formula & space group & system & theory & remark & result \\
\hline
breaking of the Si-O bond in a cluster model of SiO$_2$, Si(OH)$_3$-OSiH$_3$, on reaction with HF in the aqueous phase & - & 3 additional explicit H₂O, etchant at 1 mol L⁻¹, associative reaction path & DLPNO-CCSD(T)/CBS//B3LYP-D4 plus ωB97M-V/SMD solvation & this method missed its lab check; the change with temperature is unreliable & log10 of the Eyring rate per bond in s⁻¹ (80 °C, 1 mol/L of etchant) 1.3 \\
shorted metal-ferroelectric-metal structure of Pca2_1 Hf$_{0.5}$Zr$_{0.5}$O$_2$(001) with Mo(110) as top and bottom electrodes & - & 8 cation planes thick, ordered alloy, bcc Mo strained to fit the film, abrupt single-domain model, polarization counted from cubic fluorite, with 1/2 O removed and 1/2 N added for each outermost cation at its top interface, at the bottom electrode & PBEsol on r²SCAN+rVV10 geometries & the same calculation in r2SCAN+rVV10 missed its lab check; includes any change in the interface's bonding & change in the electron barrier on polarization switching (pointing away from the electrode minus toward it) 0.18 eV \\
Si(110), with one H on each top Si atom & - & recoil ejection of SiH from the surface, kick 25° from the outward normal at a random open azimuth to the group SiH as a whole, which has 3 Si-Si bonds to the surface and whose Si lies 1.22 Å below the highest atom, 1.25 nm² cell at 0 K & PBEsol on r²SCAN geometries & the same calculation in r2SCAN missed its lab check on differences between elements' cohesive energies & frozen-atom removal energy (to take neutral SiH far away with every atom frozen) 7.33 eV \\
Al_6 cluster on monolayer WSe$_2$ & - & unreacted on the surface & rev-vdW-DF2 & the same calculation in r2SCAN+rVV10 missed its lab check; the program warned about an electronic state; the flat form isn't level & energy of the heaped or upright form less the flat-lying form -0.81 eV \\
polar Pca2₁ HfO$_2$ with cation-site fractions of 6.25% Sc and 6.25% Ta & - & cell and ions relaxed to zero stress, single Hf$_{28}$Sc$_2$Ta$_2$O$_{64}$ SQS cell & r²SCAN+rVV10 & - & effective coordination number of Sc 6.6; mean bond length of Sc 2.153 Å; effective coordination number of Hf 6.8; mean bond length of Hf 2.129 Å; effective coordination number of Ta 6.7; mean bond length of Ta 2.045 Å \\
(allyl)(cyclopentadienyl)palladium adsorbed on α-cristobalite SiO2(101) with 4.9 single silanols per nm² & - & coverage 0.61 per nm², intact & r²SCAN+rVV10 & - & deformation energy of the surface 0.16 eV; deformation energy of the adsorbate 0.02 eV; interaction energy of the deformed adsorbate and surface -0.99 eV; nonlocal dispersion term of the adsorption energy -0.40 eV \\
fluorinated m-HfO$_2$($\bar{1}$11) with 18.3 F/nm² & - & reaction Hf* + 4 F* + 3 Ga(NMe2)3(g) → Hf vacancy + HfF(NMe2)3(g) + 3 GaF(NMe2)2(g) at a top Hf atom (originally bonded to already come out onto the surface, 6.3 Å from its site, and has 6 F), for a reconstructed variant of the surface, lateral cell area 1.31 nm² & r²SCAN+rVV10 & this method missed its lab check on which materials etch; the surface has many rebuilt forms, and lower ones may exist; the surface is metastable, as it has a lower form & overall reaction energy per atom removed 4.09 eV \\
amorphous InGaZnO4 (cooled at 3 K/ps) & - & O atom (bonded to 2 In and 2 Zn; 3.82 Å from the defect) at an O vacancy (charge +2; the missing O was bonded to 3 In; nearest metals In at 1.9 Å, In at 2.3 Å, In at 2.3 Å, Ga at 3.0 Å and Ga at 3.5 Å) & r²SCAN & such values missed their lab check; a learned potential made the glass & quadrupole coupling C_Q of ¹⁷O -1.08 MHz; field-gradient asymmetry η 0.42 \\
Ca-Zr co-doped wurtzite AlN with 16.7% Ca and 16.7% Zr on the cation sites & - & (0001) layer biaxially strained by +1%, one quasi-random Al$_{32}$Ca$_8$Zr$_8$N$_{48}$ structure, one polar domain & r²SCAN+rVV10 & not checked against measurements & elastic constant C11 260 GPa; elastic constant C12 127 GPa; elastic constant C13 112 GPa; elastic constant C33 203 GPa; elastic constant C44 86 GPa \\
a-In–Ga–Zn–O with cation ratio In:Ga:Zn = 3:2:1 & - & O atom (bonded to 1 In, 1 Ga and 1 Zn; 2.40 Å from the defect) at interstitial H (charge +1; as a hydroxyl; nearest metals Ga at 2.4 Å, Zn at 2.5 Å, Ga at 3.1 Å, In at 3.2 Å and Zn at 3.7 Å) & r²SCAN & not checked against measurements; a learned potential made the glass; without the cell's charged background, about 0.2 eV higher per unit of positive charge; with the core hole its sign may differ & initial-state O 1s binding-energy shift (relative to its element's mean in the defect-free film) -0.42 eV; initial-state O 1s binding-energy shift (relative to the same atom without the defect) 0.24 eV \\
gas-phase reaction AlCl2(OMe) → AlCl(OMe) + Cl & - & - & a collision-limit estimate on ωB97M-V//PBE0-D3(BJ) & not checked against measurements & log10 of an upper bound on the high-pressure rate constant in s⁻¹ (200 °C) -38.0; log10 of an upper bound on the high-pressure rate constant in s⁻¹ (300 °C) -28.4; log10 of an upper bound on the high-pressure rate constant in s⁻¹ (400 °C) -21.7 \\
monoclinic HfO$_2$ & P2$_1$/c & complex formed by an Y-on-Hf substitution and a N-on-O substitution (Y$_{Hf}$–N$_{O}$), charge +4, at a 3-fold site of O, C1 symmetry, local vibrational mode: the 3rd highest of 3 & r²SCAN & its lab check passed, but had no case like this & harmonic wavenumber 903 cm-1; harmonic wavenumber (¹⁵N in place of ¹⁴N at the defect's N) 899 cm-1 \\
O–P bond scission of PO* to O* + P* over Ru(0001) & - & - & r²SCAN+rVV10//rev-vdW-DF2 & the same calculation in rev-vdW-DF2 missed its lab check & activation barrier from the adsorbed reactant 0.88 eV \\
gaseous Ni(OAc) & - & name: (acetato)nickel & r²SCAN-D4//ωB97X-D3(BJ) & not checked against measurements & vertical ionization energy 7.90 eV; adiabatic ionization energy 7.73 eV \\
ClOF + O⁻ channel of DEA to gaseous ClO$_2$F & - & - & PBE0-D3(BJ)//ωB97X-D3(BJ) & not checked against measurements & thermochemical threshold energy at 0 K 1.76 eV \\
one adsorbed Al atom on the bare (100) surface of TiN & - & - & r²SCAN+rVV10 & - & distance to the nearest N atom (at the easiest hop's saddle) 2.32 Å; height above the clean surface's outermost atom (at the easiest hop's saddle) 1.87 Å; Bader charge (at the easiest hop's saddle) 0.43 e; magnitude of its Hirshfeld spin moment (at the easiest hop's saddle) 0.00 μB \\
vapor-phase elimination of atomic F from HfF$_3$(NH$_2$) to give HfF$_2$(NH$_2$) & - & - & ωB97M-V//ωB97X-D3(BJ) & not checked against measurements & bond dissociation energy at 0 K 6.93 eV \\
isolated system of one neutral calcium atom and one neutral mercury atom & - & lowest state found, positive when the dipole vector (− to +) points toward Hg & scalar-relativistic r²SCAN & - & dipole moment (2.2 Å apart) -1.78 D; dipole moment (2.4 Å apart) -2.07 D; dipole moment (2.6 Å apart) 1.35 D; dipole moment (2.8 Å apart) 1.00 D; dipole moment (3 Å apart) 0.69 D; dipole moment (3.25 Å apart) 0.37 D \\
SiCH3 adsorbate on NiSi2(111), Si-terminated & - & - & RPBE//rev-vdW-DF2 & the same calculation in rev-vdW-DF2 missed its lab check & formation energy (against CH4(g), SiH4(g) and H2(g)) 0.49 eV \\
wurtzite ZnO & P63mc & Cu on Zn's site next to a vacancy of Zn, charge 0, spin 3/2, about C1 symmetry, nucleus: Cu with 4 O at 1.82 to 1.94 Å, part of the defect and with the most spin & PBEsol on HSE06 geometries & transition-metal guests' couplings missed their lab check; another electronic state than HSE06's; sensitive to the k-mesh; much of the isotropic part may be the PAW potential's error; rough, as it's sensitive to the k-mesh; the orbital term is left out, and may be large & isotropic ⁶³Cu hyperfine coupling a -93.2 MHz \\
Hf(NH$_2$)Cl$_3$* + H* → Hf(NH$_2$)Cl$_2$* + HCl* on HfN(100) (Hf/N termination) & - & - & harmonic transition-state theory on r²SCAN+rVV10//rev-vdW-DF2 & the same calculation in rev-vdW-DF2 missed its lab check on barriers; the program warned about an electronic state; freeing the products takes more than this barrier; a much lower path may exist; probably too high; only an estimate, as no saddle converged; a reactant or product has no intact minimum & log10 of the forward rate constant in s⁻¹ (200 °C, per site at unit coverages) -20.8; log10 of the forward rate constant in s⁻¹ (300 °C, per site at unit coverages) -14.6; log10 of the forward rate constant in s⁻¹ (400 °C, per site at unit coverages) -10.2 \\
non-polar orthorhombic (Pbcn) HfO2 with Al on 6.25% of the cation sites and compensating vacancies on 1.56% of the O sites, with the dopants filling adjacent cation planes in turn, normal to the polar phase's c axis & - & Hf$_{30}$Al$_2$O$_{63}$ cell at its equilibrium lattice parameters & DFT-LDA & not checked against measurements & computed band gap (counting any defect levels) 4.15 eV \\
excess Al atom in non-crystalline NbN & - & relaxed from the largest voids, site-averaged & RPBE on r²SCAN geometries & the same calculation in r2SCAN missed its lab check; a learned potential made the glass; the glass settled further at some sites; single hops understate the barrier to diffusion & barrier of the easiest single hop 1.47 eV; solution energy at the easiest hop's saddle (against bulk Al) 1.58 eV \\
sapphire (Al$_2$O$_3$) & - & complex formed by a H interstitial and a Zr-on-Al substitution (H$_{i}$–Zr$_{Al}$), charge 0, C3 symmetry, local vibrational mode: the highest of 2, mainly a stretch of Zr-H & r²SCAN & - & share of the mode's kinetic energy (on the defect's H) 0.99; angle of the motion from the c axis (for the defect's H) 0 degrees \\